Ba₂YInTe₅(113) surface (Cmc2₁)
functional: r2SCAN
remark: may be polar
E_surf: 0.42 J/m^2

KGdO2 (R-3m)
functional: HSE06
ω_max(Γ) in HSE06 without LO-TO splitting: 468 cm^-1
HSE06 differential Raman cross section per unit volume of the most intense peak above 50 cm⁻¹: 86.1 10⁻⁹ per cm and steradian
HSE06 Raman efficiency summed over all non-longitudinal modes above 50 cm⁻¹: 89.7 10⁻⁹ per cm and steradian
fraction of the total integrated Raman intensity in the strongest peak (HSE06): 96 %
position of the strongest Raman peak (HSE06): 339 cm^-1

cubic potassium hexahydridosilicate
functional: HSE06 with spin-orbit coupling
Eg,dir − Eg (HSE06+SOC): 0.48 eV
HSE06 band gap reduction due to spin-orbit coupling: 0.00 eV

epsilon-silver vanadium oxide
functional: DD-r2SCANH with spin-orbit coupling
bandgap difference (lowest direct − fundamental, DD-r2SCANH): 0.18 eV

CaCd₃Se₄ (P-43m)
functional: r2SCAN+rVV10
net magnetic moment μ: 0.00 μB per atom

NiSnBr₆ (P-31c)
functional: Boltzmann equation in r2SCAN+rVV10
average phonon linewidth-to-frequency ratio at 300 K from the Boltzmann transport equation with r2SCAN: 1.84 %

MgZnSe2 (Pmn21)
functional: phonons at Γ and the response to a field (r2SCAN)
AMSET input static dielectric constant ε0: 8.0
effective polar phonon energy: 35 meV

SrCrReO₆ (P312)
functional: r2SCAN
crystal density: 5.78 g/cm3
decomposition energy (negative if stable): 41 meV atom⁻¹
atomization energy per atom: 5.67 eV/atom

La₂B₄O₉(110) surface (P-1)
functional: r2SCAN+rVV10
E_surf: 1.01 J/m^2

YMoN₃ (C2/c)
functional: HSE06
calculated band-gap energy: 2.98 eV

K₃Cd₂SbO₆(10-1) surface (C2/m)
functional: r2SCAN
E_surf: 0.55 J/m^2

Fe₃Co₄Ga (R-3m)
functional: phonons alone in PBEsol, with the spins held in order, at 300 K
ρph(300 K): 3.97 micro-ohm cm
electronic mean free path ℓ (300 K, phonon scattering only): 35.2 nm